* reaction 1/2 [RhCl(CO)2]2(g) + 1/2 H2(g) → Rh(s) + 2 CO(g) + HCl(g): RPBE//rev-vdW-DF2 (remark: this method missed its lab check, putting depositions too far uphill) reaction energy from total electronic energies 1.67 eV, Gibbs reaction energy at 200 °C, all gases at 1 bar each 0.20 eV, Gibbs reaction energy at 300 °C, all gases at 1 bar each -0.08 eV, Gibbs reaction energy at 400 °C, all gases at 1 bar each -0.36 eV
* reaction IrCp(CO)2(g) + 25/4 O2(g) → Ir(s) + 5 CO2(g) + 2 CO(g) + 5/2 H2O(g): rev-vdW-DF2 (remark: this method missed its lab check, putting depositions too far uphill) reaction energy from total electronic energies -25.23 eV, Gibbs reaction energy at 200 °C, all gases at 1 bar each -26.49 eV, Gibbs reaction energy at 300 °C, all gases at 1 bar each -26.77 eV, Gibbs reaction energy at 400 °C, all gases at 1 bar each -27.06 eV
* reaction MoF5(g) + 5/2 H2(g) → Mo(s) + 5 HF(g): optB88-vdW//rev-vdW-DF2 (remark: this method missed its lab check, putting depositions too far uphill) reaction energy from total electronic energies 1.03 eV, Gibbs reaction energy at 200 °C, all gases at 1 bar each 0.40 eV, Gibbs reaction energy at 300 °C, all gases at 1 bar each 0.20 eV, Gibbs reaction energy at 400 °C, all gases at 1 bar each 0.00 eV
* reaction Ru(tmm)(CO)3(g) + 11/2 O2(g) → Ru(s) + 4 CO2(g) + 3 CO(g) + 3 H2O(g), tmm: trimethylenemethane: r2SCAN+rVV10//rev-vdW-DF2 (remark: this method missed its lab check, putting depositions too far uphill) reaction energy from total electronic energies -20.36 eV, Gibbs reaction energy at 200 °C, all gases at 1 bar each -22.64 eV, Gibbs reaction energy at 300 °C, all gases at 1 bar each -23.12 eV, Gibbs reaction energy at 400 °C, all gases at 1 bar each -23.59 eV
* reaction Co(iPr-amd)2(g) + 9 H2(g) → Co(s) + 4 HCN(g) + 12 CH4(g), iPr-amd: N,N'-diisopropylacetamidinate: r2SCAN+rVV10//rev-vdW-DF2 (remark: this method missed its lab check, putting depositions too far uphill) reaction energy from total electronic energies -2.23 eV, Gibbs reaction energy at 200 °C, all gases at 1 bar each -6.98 eV, Gibbs reaction energy at 300 °C, all gases at 1 bar each -8.06 eV, Gibbs reaction energy at 400 °C, all gases at 1 bar each -9.09 eV
* the reaction 13/4 IrSi(s) + [IrCl3]2(g) → 7/4 Ir3Si(s) + 3/2 SiCl4(g): RPBE//rev-vdW-DF2 (remark: this method missed its lab check, putting depositions too far uphill) reaction energy from total electronic energies -6.01 eV, Gibbs reaction energy at 200 °C, all gases at 1 bar each -6.16 eV, Gibbs reaction energy at 300 °C, all gases at 1 bar each -6.19 eV, Gibbs reaction energy at 400 °C, all gases at 1 bar each -6.21 eV